Calculated properties

Formula & Space group & Method & Result \\
\hline
SrCu$_2$GeSi & I4mm & DFT-r2SCAN & ħω_p 5.88 eV; RMS Fermi velocity 8.79 ×10⁵ m/s; λ × ρ$_0$ 12.7 ×10⁻¹⁶ Ω m²; lowest free-carrier plasma energy 5.39 eV; maximum Drude plasma frequency 6.75 eV; ρλ product along the best axis 10.3 ×10⁻¹⁶ Ω m² \\
NaBaFeH6 & F-43m & DFT-r2SCAN & energy above the convex hull 31 meV per atom; cohesive energy (E$_{coh}$) 2.75 eV atom⁻¹; density 3.30 g cm⁻³ \\